## BN monolayer on a polar CuBiP<sub>2</sub>Se<sub>6</sub> monolayer, √7×√7 on 1×1 cells, rotated by 19°, the polar layer strained to fit, as the polar layer's dipole switches from away from BN to toward it
optB86b-vdW results
remark: not checked against measurements; sensitive to the choice of valence shells
energy change ΔE: -0.74 meV Å⁻²

## van der Waals heterostructure of monolayer SnS<sub>2</sub> on polar monolayer Al<sub>2</sub>Se<sub>3</sub> (α-In<sub>2</sub>Se<sub>3</sub> structure), 1×1 on 1×1 cells, the polar layer strained to fit, as the polar layer's dipole switches from away from SnS2 to toward it
HSE06-D3(BJ) on r2SCAN+rVV10 geometries results
remark: not checked against measurements; rough, as the gap is nearly or fully closed
energy change ΔE: 0.95 meV Å⁻²
change in electrostatic potential difference (top vacuum minus bottom vacuum): 4.006 V